{"formula": "Mn2NiPtSb2", "sg": "R3m", "xc": "r2SCAN", "ρλ product along the least favorable axis [×10⁻¹⁶ Ω m²]": 19.3, "degree of spin polarization of the current [%]": 80}
{"formula": "YbSiF7", "sg": "P21", "xc": "r2SCAN", "depth of the other spin channel's band edge below the valence band maximum [eV]": 0.90, "CBM offset between the two spin channels [eV]": 6.46}
{"formula": "YHf2Ga9", "sg": "P4/mmm", "xc": "r2SCAN", "volume [A^3/atom]": 17.5}
{"formula": "Ca8IrSn2", "sg": "C2/m", "xc": "r2SCAN", "optical absorption per unit volume of a small spherical particle in water between 400 and 700 nm [μm²/μm³]": 20, "optical absorption per unit volume of a small spherical particle in water between 700 and 1350 nm [μm²/μm³]": 6.0}